DFT results

At the PBE level, CoNiB (Ima2) (-0.5% biaxial strain in the (001) plane) shows a density of states within about 0.2 eV of the Fermi level of 1.059 states/eV per atom, a spin polarisation near the Fermi level of -39.02 %, a largest spin moment on one atom of 0.481 μB, an energy relative to the unstrained cell of 0.527 meV/atom and a mean in-plane stress, positive in tension of -1.986 GPa.
According to PBE, HfNbAlC (No. 164) (0% unlike-species pairs, P-3m1 ordering) has a lattice constant a of 3.197 Å, a lattice constant c of 14.15 Å, a density of 8.229 g/cm³ and a mean distance to the nearest neighbour of 2.391 Å.